Nb2Pd9Sb in P4/mmm, tetragonal, neutral antisite Pd on the Nb sublattice (Pd_{Nb}), 24-atom supercell, referenced to the pure elements; MACE-MPA-0 (machine-learned potential); formation energy 0.08 eV
TiS3, neutral antisite Ti on the S sublattice (Ti_{S}) (3-fold site) in a sheet, 32-atom supercell, Ti-rich conditions; DFT (PBEsol); formation energy -1.84 eV
FePtPdNi in I-4m2, neutral Ni-on-Pd antisite, 32-atom cell, from the pure elements; SevenNet-0 (machine-learned potential); formation energy 0.26 eV
HgZn3SSe3 in P1, triclinic, neutral antisite Hg on the Zn sublattice (Hg_{Zn}) (next to 2 S and 2 Se), 32-atom supercell, referenced to the pure elements; SevenNet-l3i5 (machine-learned potential); formation energy 1.24 eV
BaZnCr2O8 in R-3, rhombohedral, neutral antisite Ba on the Zn sublattice (Ba_{Zn}), 48-atom supercell, referenced to the pure elements; r²SCAN+rVV10; formation energy -2.44 eV
In3Ga4As7 in R3, neutral In interstitial, 28-atom cell, from the pure elements; SG4 (remark: doubtful: it includes the strain energy of another functional's geometry); formation energy 2.28 eV
Ba2IrO4 in P4/mmm, tetragonal, neutral Ba monovacancy (V_{Ba}), 28-atom supercell, referenced to the pure elements; MACE-MPA-0 (machine-learned potential) (remark: not the ground state); formation energy 5.24 eV
Cr2TiO4 in Fddd, orthorhombic, neutral Cr monovacancy (V_{Cr}), 28-atom supercell, referenced to the pure elements; hybrid DFT (HSE06); formation energy 3.99 eV